Simulation summary

TlGaSeTe (P4_2/mcm) by PBEsol → configurational energy (Fmmm ordering taken as zero) 3.217 meV per atom
Sc3InN4 (C2/c) by MACE-MPA-0 (machine-learned potential) → configurational energy (Fmmm ordering taken as zero) -6.440 meV per atom
ordered InTe0.5S0.5 (Amm2) by PBEsol (remark: doubtful: it includes the strain energy of another functional's geometry) → configurational energy (Fmmm ordering taken as zero) -14.02 meV per atom